Simulation summary

Formula & System & Method & Remark & ΔE_seg (bulk Ru substitutional reference, negative = exothermic segregation) [eV] \\
\hline
Ru Σ7 (0001) twist GB (hcp) with Mn & solute swapped for a Ru atom 3.2 Å from the plane of the boundary, one per 1.33 nm² of boundary area & DFT (r2SCAN) & this method missed its lab check & 0.02 \\